compound  space group  method  mean distance from Hf to its 10 nearest neighbours [Å]
VHf3Si4Ge4  C222  GGA-PBEsol  2.794
Hf2Pt5NiSi8 (hafnium platinum nickel silicide)  Pm  r²SCAN  2.760